Formula; Space group; Case; Method; DOS within ~0.4 eV of E_F [states/eV per atom]
intermetallic MgTiPdIn; P4mm, no. 99; -; optPBE-vdW; 0.829
intermetallic YScCu₂Ga₂; P3̄m1, no. 164; gallium-site aluminum, 1 in 12; DFT (r2SCAN); 0.470